Calculated properties

Mn5 cluster adsorbed on clean AlN(101̄0), lowest flat-lying form; r²SCAN+rVV10; shortest Mn-Mn distance within the cluster 2.61 Å; shortest distance to a surface N atom 1.96 Å; net Bader charge on the cluster 1.51 e; net Hirshfeld spin moment on the cluster 4.9 μB; adhesion energy against the free cluster frozen in this shape (positive if bound) 9.94 eV
a 4-atom Mn cluster on TiN(111), with a full layer of NH in the places of the next N, lowest flat-lying form; r²SCAN+rVV10 (remark: an idealized termination); shortest Mn-Mn distance within the cluster 2.83 Å; shortest distance to a surface N atom 2.08 Å; net Bader charge on the cluster 3.18 e; net Hirshfeld spin moment on the cluster 0.6 μB; adhesion energy against the free cluster frozen in this shape (positive if bound) 6.77 eV
Mn_2 on graphene, lowest heaped or upright form; r²SCAN+rVV10; shortest Mn-Mn distance within the cluster 2.43 Å; shortest distance to a surface C atom 2.25 Å; net Bader charge on the cluster 0.79 e; net Hirshfeld spin moment on the cluster 1.3 μB; adhesion energy against the free cluster frozen in this shape (positive if bound) 0.70 eV